- α-alumina [R-3c, rhombohedral], Zr–Ca defect pair (Zr_{Al}–Ca_{Al}), charge +1, spin 1/2, about C1 symmetry, nucleus: Ca with 6 O at 2.06 to 2.40 Å, part of the defect, 4.08 Å from the atom with the most spin: r²SCAN on HSE06 geometries CQ(⁴³Ca) -5.80 MHz, spin-up minus spin-down electron count in the atom's Voronoi cell 0.016 electrons